Simulation summary

## Ga₂TeS (P4/mmm, tetragonal)
WC results
density of states within about 0.2 eV of the Fermi level: 0.345 states/eV per atom
mean Fermi velocity: 9.048 10⁵ m/s

## Mg3Pb3Se5Te (P3m1), on the lattice of Mg3Cd3Se5Te
HSE results
theoretical band gap: 1.2 eV